First-principles data

Formula  Space group  System  Method  Remark  Result  observed
β-tin-type InSb  I-4m2  +1% biaxial strain in the (001) plane  LDA  -  density of states within about 0.2 eV of the Fermi level 0.427 states/eV per atom; mean Fermi velocity 11.68 10⁵ m/s  -
ZrZnSi  P-62m  -  r2SCAN  -  density of states within about 0.2 eV of the Fermi level 0.274 states/eV per atom  -
NbSe2  -  two-dimensional crystal  PBE  -  density of states within about 0.2 eV of the Fermi level 0.705 states/eV per atom  -
Zr2HfN3  Immm, orthorhombic  same cell size and shape as Zr2TiN3  TPSS  -  density of states within about 0.2 eV of the Fermi level 0.294 states/eV per atom  -
Pt2Ni2GeSi3  Pm, monoclinic  ε_biax = -1.6% in the (100) plane  PBE  -  density of states within about 0.2 eV of the Fermi level 0.339 states/eV per atom; mean in-plane stress, positive in tension -4.245 GPa  -
Ba2CdGeO5  Pmm2  -  revPBE  -  density of states within about 0.2 eV of the Fermi level 0.168 states/eV per atom  -
zincblende GaBi  -  +1.6% [001] uniaxial strain, lateral dimensions fixed  PBEsol+D3(BJ)  doubtful: the k-mesh, or the interpolation on it, may be too coarse  density of states within about 0.2 eV of the Fermi level 0.091 states/eV per atom  -
CoPdPt  P3m1  on the lattice of CoPdNi  r2SCAN  -  density of states within about 0.2 eV of the Fermi level 0.825 states/eV per atom; mean Fermi velocity 4.660 10⁵ m/s; spin polarisation near the Fermi level -65.46 %; largest spin moment on one atom 2.094 μB  -
CaNbO2S  P4/mmm  on the lattice of SrNbO2S  PW91  -  density of states within about 0.2 eV of the Fermi level 0.269 states/eV per atom  -
Au3CuSn4  P2/m, monoclinic  uniaxial strain ε = +3% along [001]  PBEsol  -  density of states within about 0.2 eV of the Fermi level 0.342 states/eV per atom; energy relative to the unstrained cell 2.080 meV/atom; uniaxial stress, positive in tension 1.162 GPa  -
ScZr3Si4  Imm2, orthorhombic  -  rVV10  -  density of states within about 0.2 eV of the Fermi level 0.445 states/eV per atom  -
LaNiGa2  Cmmm, orthorhombic  P = 3 GPa  PBEsol  -  density of states within about 0.2 eV of the Fermi level 0.708 states/eV per atom  -
Ba2NbSnSe6  P4/mmm, tetragonal  -  r2SCAN  doubtful  density of states within about 0.2 eV of the Fermi level 0.180 states/eV per atom  -
PtGe  P2_13, cubic  -  PBE  -  density of states within about 0.2 eV of the Fermi level 0.309 states/eV per atom  -
MnP-type NiSi  -  ε_biax = +2.4% in the (001) plane  rSCAN  -  density of states within about 0.2 eV of the Fermi level 0.223 states/eV per atom  -
Ti  P6/mmm, hexagonal  -  MS2  -  density of states within about 0.2 eV of the Fermi level 0.753 states/eV per atom; mean Fermi velocity 2.178 10⁵ m/s  -
NbMoN2  P3m1  at 8 GPa  PBEsol  -  density of states within about 0.2 eV of the Fermi level 0.621 states/eV per atom  -
In4PAsSb2  R3m  +2% biaxial strain in the (0001) plane, other dimensions held  PBEsol  doubtful  density of states within about 0.2 eV of the Fermi level 0.052 states/eV per atom  -
B2 AuMg  -  -  PBE  -  density of states within about 0.2 eV of the Fermi level 0.289 states/eV per atom; mean Fermi velocity 13.37 10⁵ m/s; shear modulus (Hill average) 29.89 GPa; Young's modulus (Hill average) 80.01 GPa; elastic constant C11 101.0 GPa; elastic constant C12 73.40 GPa  -
Hf2Mo2CN3  P-6m2, hexagonal  uniaxial strain ε = -3% along [11-20]  PBEsol  -  density of states within about 0.2 eV of the Fermi level 0.485 states/eV per atom; energy relative to the unstrained cell 13.04 meV/atom; uniaxial stress, positive in tension -12.57 GPa  -
cubic perovskite SrCoO3  -  ε_biax = -2% in the (111) plane  PBEsol  -  density of states within about 0.2 eV of the Fermi level 0.651 states/eV per atom; spin polarisation near the Fermi level -75.09 %; largest spin moment on one atom 1.804 μB; energy relative to the unstrained cell 10.27 meV/atom; mean in-plane stress, positive in tension -7.549 GPa  SrCoO3 (cubic perovskite, Pm-3m): ordered moment = 2.5 μB (single crystal, for Co, high-pressure synthesis)
SrPtZn  Ima2, orthorhombic  ε_biax = -0.8% in the (001) plane  LDA  -  density of states within about 0.2 eV of the Fermi level 0.431 states/eV per atom  -
NbPBr  P-6m2, hexagonal  -  r2SCAN+rVV10  doubtful  density of states within about 0.2 eV of the Fermi level 0.391 states/eV per atom  -
delta-TiH2  Fm-3m  -  PBE  -  density of states within about 0.2 eV of the Fermi level 0.586 states/eV per atom; mean Fermi velocity 1.890 10⁵ m/s  -
RuCo4Ni2  Cm, monoclinic  ε_biax = +0.8% in the (010) plane  PBEsol  -  density of states within about 0.2 eV of the Fermi level 1.306 states/eV per atom; spin polarisation near the Fermi level -31.57 %; largest spin moment on one atom 1.614 μB; energy relative to the unstrained cell 1.596 meV/atom; mean in-plane stress, positive in tension 3.354 GPa  -
Ti4C3N  R-3m  on the lattice of Hf4C3N  PBE  -  density of states within about 0.2 eV of the Fermi level 0.241 states/eV per atom  -
HgTiNSb  P3m1  -  PBEsol+SOC  doubtful  density of states within about 0.2 eV of the Fermi level 0.145 states/eV per atom  -
NbSnS3Se  P3m1, trigonal  -  LDA (VWN)  -  density of states within about 0.2 eV of the Fermi level 0.531 states/eV per atom  -
Sr2HfRuO6  C2/m  +4.5% biaxial strain in the (001) plane  r2SCAN  -  density of states within about 0.2 eV of the Fermi level 0.160 states/eV per atom; spin polarisation near the Fermi level -99.99 %; largest spin moment on one atom 1.499 μB; energy relative to the unstrained cell 37.30 meV/atom; mean in-plane stress, positive in tension 10.71 GPa  -
TiAgAl2  R3m, rhombohedral  -  PBE  -  density of states within about 0.2 eV of the Fermi level 0.687 states/eV per atom; mean Fermi velocity 2.900 10⁵ m/s; Drude plasma energy (mean over directions) 3.581 eV; Drude plasma energy (in the basal plane) 4.144 eV; Drude plasma energy (along c) 2.034 eV; resistivity times mean free path, ρλ (mean over directions) 17.35 10⁻¹⁶ Ω m²  -
TiGeSi  Fdd2, orthorhombic  ε_biax = -0.8% in the (001) plane  r2SCAN  -  density of states within about 0.2 eV of the Fermi level 0.331 states/eV per atom  -
hexagonal close-packed Zr  -  -  WC  -  density of states within about 0.2 eV of the Fermi level 1.017 states/eV per atom  -